Computed values

Formula & Symmetry & System & Method & Remark & Result \\
\hline
tetragonal yttrium oxyfluoride & P4/nmm & neutral O vacancy defect (VO), O-rich growth conditions & r²SCAN & - & energy of formation with atoms fixed at their unrelaxed positions 7.11 eV; total magnetic moment change ΔM 0.0 μ_B \\
yttrium gallium garnet (Y₃Ga₅O₁₂) & Ia3̄d & neutral Y vacancy defect (VY), Y-rich growth conditions & r²SCAN & - & energy of formation with atoms fixed at their unrelaxed positions 16.13 eV; total magnetic moment change ΔM 3 μ_B \\
Mg₃₀CdZnO₃₂ & P4/mmm & neutral Mg vacancy defect (VMg), site 8t at 0.25 0.5 0.25, Mg-rich & r²SCAN & - & energy of formation with atoms fixed at their unrelaxed positions 9.43 eV \\
CoNi₃Si₈ & Pm3̄m & neutral Si vacancy defect (VSi), Si-rich growth conditions & r²SCAN & - & energy of formation with atoms fixed at their unrelaxed positions 1.48 eV; total magnetic moment change ΔM 0.0 μ_B \\
Sr2InTaO6 & P21/c & neutral In vacancy, In-rich & r²SCAN & - & energy of formation with atoms fixed at their unrelaxed positions 10.75 eV; total magnetic moment change ΔM 1 μ_B \\
Zr₃Al₂O & P4₁32 & neutral Zr vacancy defect (VZr), Zr-rich growth conditions & r²SCAN & - & energy of formation with atoms fixed at their unrelaxed positions 2.76 eV; total magnetic moment change ΔM 0.0 μ_B \\
ε-Au₃In & - & neutral Au vacancy defect (VAu), Wyckoff position 4e at (0.25, 0.0, 0.67), Au-rich limit & r²SCAN & - & energy of formation with atoms fixed at their unrelaxed positions 0.41 eV \\
Sb₄Se₃S₃ & P2₁/m & neutral S vacancy defect (VS), Wyckoff position 2e at (0.38, 0.25, 0.05), S-rich limit & r²SCAN+rVV10 & - & energy of formation with atoms fixed at their unrelaxed positions 1.94 eV; total magnetic moment change ΔM 0.0 μ_B \\
pyrochlore La2Hf2O7 & Fd-3m & neutral Hf vacancy, Hf-rich & r²SCAN & - & energy of formation with atoms fixed at their unrelaxed positions 19.29 eV; total magnetic moment change ΔM 2 μ_B \\
AgInSeS & Cc & neutral In vacancy defect (VIn), In-rich growth conditions & r²SCAN+rVV10 & - & energy of formation with atoms fixed at their unrelaxed positions 5.04 eV \\
argyrodite-type Ag₇AsS₆ & - & neutral S vacancy defect (VS), Wyck. 12b, frac. coords. 0.13 0.12 0.86, S-rich environment & r²SCAN & - & energy of formation with atoms fixed at their unrelaxed positions 1.36 eV; total magnetic moment change ΔM 0.0 μ_B \\
AlTaO4 & C2/m & neutral Ta vacancy, Ta-rich & r²SCAN & - & energy of formation with atoms fixed at their unrelaxed positions 19.55 eV; total magnetic moment change ΔM 1 μ_B \\
C54-titanium disilicide & - & neutral Si vacancy defect (VSi), Si-rich growth conditions & r²SCAN & - & energy of formation with atoms fixed at their unrelaxed positions 2.58 eV; total magnetic moment change ΔM 0.0 μ_B \\
Ge₃Si₁₃ & P1 & neutral Ge vacancy defect (VGe), under Ge-rich growth conditions, 1a site at x = 0.87, y = 0.67, z = 0.36 & r²SCAN & ends as Si on Ge's site beside a vacancy of Si & energy of formation with atoms fixed at their unrelaxed positions 4.22 eV; total magnetic moment change ΔM 0.1 μ_B \\
zinc sulfide polytype 54R & - & neutral Zn vacancy defect (VZn), under Zn-rich growth conditions, 3a site at x = 0, y = 0, z = 0.81 & r²SCAN & - & energy of formation with atoms fixed at their unrelaxed positions 4.80 eV \\
Y₅Ir₂ & C2/c & neutral Ir vacancy defect (VIr), Ir-rich growth conditions & r²SCAN & - & energy of formation with atoms fixed at their unrelaxed positions 3.19 eV \\